[DD-RSH-CAM] 1T-hafnium disulfide, point defect Bi_S: d_min(Bi–Hf), q = +1 = 3.17 angstrom, off-center displacement of Bi (charge state +1) = 0.62 angstrom, d_min(Bi–Hf), q = 0 = 3.01 angstrom, off-center displacement of Bi (charge state 0) = 0.54 angstrom, d_min(Bi–Hf), q = -1 = 2.90 angstrom, off-center displacement of Bi (charge state -1) = 0.50 angstrom